Simulation summary

1. orthorhombic Ti5Ru in Cmmm, No. 65: r²SCAN enthalpy of formation -0.28 eV atom⁻¹
2. monoclinic InGaAl2Sb2As2 in Cm, No. 8: r²SCAN enthalpy of formation -0.35 eV atom⁻¹
3. monoclinic RbNa2Sc3Te6 in Cm, No. 8: PBEsol enthalpy of formation -1.17 eV atom⁻¹
4. tetragonal Hf3Ru2Cu in P4/mmm, No. 123: PET-OMat-S (machine-learned potential) enthalpy of formation -0.55 eV atom⁻¹
5. tetragonal dicopper oxide (Cu2O) in P43212, No. 96: r2SCAN+rVV10 enthalpy of formation -0.34 eV atom⁻¹ [expt.: Cu2O (cuprite, Pn-3m): formation enthalpy = -40.3 kcal/mol, or -0.583 eV/atom (298 K)]
6. orthorhombic NbCu5 in Cmmm, No. 65: r2SCAN+rVV10 enthalpy of formation 0.11 eV atom⁻¹
7. monoclinic ZrW2S6 in C2/m, No. 12: HSE06+D3(BJ) enthalpy of formation -1.06 eV atom⁻¹
8. LaCu4In in F-43m: HSE06 (remark: doubtful: it includes the strain energy of another functional's geometry) enthalpy of formation -0.28 eV atom⁻¹
9. orthorhombic Mo2WTiSi4 in Pmm2, No. 25: LDA (remark: doubtful: it includes the strain energy of another functional's geometry) enthalpy of formation -0.31 eV atom⁻¹
10. orthorhombic TiAgInSn in Pmmm, No. 47: PBEsol enthalpy of formation -0.16 eV atom⁻¹
11. tetragonal Ta3NbW2Mo2 in I4mm, No. 107: r²SCAN enthalpy of formation -0.13 eV atom⁻¹
12. rhombohedral Mg2STe in R3m, No. 160: r2SCAN+SOC (remark: doubtful: it includes the strain energy of another functional's geometry) enthalpy of formation -1.29 eV atom⁻¹